orthorhombic Mo₂IrCu [Pmm2], under an applied pressure of 4 GPa by DFT-PBEsol → V/N 14 Å^3/atom
cubic double perovskite Sr₂GaTaO₆ by DFT-PBEsol → lowest q = 0 optical phonon frequency ν_opt (minus sign if imaginary) -110.8 cm-1, relative permittivity ε_r (electronic contribution, averaged over directions) 4.539, directionally averaged long-wavelength refractive index 2.130, birefringence (n_e − n_o) 0.000
rhombohedral ordered In₀.₂₅Ga₀.₇₅Sb [R3m], under an applied pressure of 2 GPa by DFT-PBE → relative change in volume ΔV/V_0 -4.229 %
tetragonal KYHf₂O₆ [P4/mmm] by DFT-PBEsol → computed bandgap energy 3.0 eV
tetragonal NiGaZn₂ [P4/mmm] by PET-OMAD-S (machine-learned potential) → V/N 14 Å^3/atom
LiAlF4 [Cmmm] by MS2 → average electron effective mass 0.60 m0
beta-tin Ge [I41/amd] by DFT-r2SCAN → electronic DOS in a window of about ±0.2 eV centered on the Fermi energy 0.383 states/eV per atom, Fermi-surface average of v_F 13.87 10⁵ m/s
monoclinic SnGeSeTe [Pm], ε = +1.6% along [010], all other strain components zero by HSE06@PBE → computed bandgap energy 0.8 eV
tetragonal Pb₃ZrTi₂O₉ [P4mm], +2% (001) biaxial strain by DFT-PBE → hole eff. mass (directional harmonic avg.) 0.542 m0
hcp Mg, +3% (10-10) biaxial strain by DFT-PBE (remark: without LO-TO splitting) → highest-frequency Γ mode without LO–TO splitting 228 cm-1; vs observed: unstrained Mg (hcp, P63/mmc): highest zone-centre phonon 7.23 THz (290 K, Γ3+ mode, from force-constant fit to measured phonon data)
tetragonal B₄AsSb₃ [P-4m2] by DFT-PBE → average electron effective mass 0.34 m0
monoclinic Zr₃GeO₈ [P2/m], in the Sn₃GeO₈ lattice by DFT-PBE → bulk modulus B_0 228 GPa